Calculated properties

| Crystal | Space group | Case | Functional | Remark | Result |
|---|---|---|---|---|---|
| (100) cubic Ba₂PtHfO₆ surface | Fm3̄m | terminated by PtHfO₄ over Ba₂O₂, from the bulk band edges | r2SCAN | - | ionization energy 5.74 eV |
| orthorhombic BaGa₂Se₄ | Cccm | La substituting for Ba, in the growth environment that most promotes this defect | r2SCAN+rVV10 with HSE06 band edges | further charges may be stable | formation energy with Fermi level at valence band top (charge +1) -1.45 eV |
| HfO2 | Pca21 | interstitial H next to interstitial H | PBE0 | - | transition level above valence band (+2/0) 4.22 eV; transition level above valence band (0/-2) 4.47 eV |
| Ga2GeTe | I-42d | (001) surface, ending in half a plane of Ga over GeTe, from the bulk band edges | HSE06 | - | ionization energy 4.73 eV |
| (001) monoclinic Mg(H₂SO₄)₂(HSO₄)₂ surface | P2₁/c | terminated by O over HO (out of HO₂), H (out of HO₂), O, O, a half-occupied layer of S, HO, 2 O (out of HO₂), O (out of HO₂) and Mg | r2SCAN+rVV10 | - | outer atoms move out from slab middle (O) 0.12 Å |
| orthorhombic KV(HPO₃)₂ | Cmc2₁ | neutral O vacancy, Wyck. 8b, frac. coords. 0.24 0.25 0.7, O-rich environment | r2SCAN+U | - | change of net moment 0.0 μB |
| orthorhombic Mg₂CdS₃ | Fdd2 | Cd vacancy | r2SCAN with HSE06 band edges | further charges may be stable | unpaired electrons (charge +4) 0.00; unpaired electrons (charge +3) 1; unpaired electrons (charge +2) 0.00; unpaired electrons (charge -1) 1; unpaired electrons (charge -2) 0.00 |
| Ba3Mg2As4 | C2/m | (100) surface, ending in half a plane of Ba over Mg | r2SCAN+rVV10 | - | work function 2.77 eV |
| (100) tetragonal GaAlP₂ surface | P4̄m2 | terminated by AlP over GaP, from the bulk band edges | HSE06 | - | electron affinity 3.62 eV |
| SnO | P4/nmm | Zn migration by the interstitial mechanism, tetragonal, charge 0 | HSE06 | - | migration barrier (within the (0 0 1) plane) 0.30 eV |
| (001) orthorhombic Ba₂Ge₂Te₅ surface | Pna2₁ | terminated by a half-occupied layer of Te over Te and Ge | r2SCAN+rVV10 | - | work function 5.12 eV |
| cubic In₄AsP₃ | P4̄3m | neutral P vacancy, P-rich growth conditions | r2SCAN+rVV10 | - | unrelaxed formation energy 3.19 eV |
| (0001) hexagonal Zr₅CuSn₃ surface | P6₃/mcm | terminated by ZrCu (out of Zr₂Cu) over Zr₃Sn₃ | r2SCAN | - | work function 3.51 eV |
| YCuTe2 | P3m1 | Mg on Y's site, in the growth that favours it most | r2SCAN+rVV10 with HSE06 band edges | - | formation energy with Fermi level at valence band top (charge 0) 0.56 eV; formation energy with Fermi level at valence band top (charge -1) 0.58 eV |
| tetragonal BeCdSi₂P₄ | I4̄ | Si on the Be site | r2SCAN with HSE06 band edges | further charges may be stable | zero phonon line (hole capture at charge +1) 1.22 eV; relaxation energy (hole capture at charge +1) 0.31 eV; mean phonon energy (hole capture at charge +1) 40 meV; lower bound on the Huang Rhys factor (hole capture at charge +1) 7.6; classical barrier to nonradiative capture (hole capture at charge +1) 0.68 eV; emission peak if radiative (hole capture at charge +1) 0.91 eV |
| SrGa2Si2O8 | C2/c | Al on Si's site, site 8f at 0.14 0.42 0.9, in the growth that favours it most | r2SCAN with HSE06 band edges | - | formation energy with Fermi level at valence band top (charge +1) 2.50 eV; formation energy with Fermi level at valence band top (charge 0) 2.78 eV; formation energy with Fermi level at valence band top (charge -1) 4.02 eV |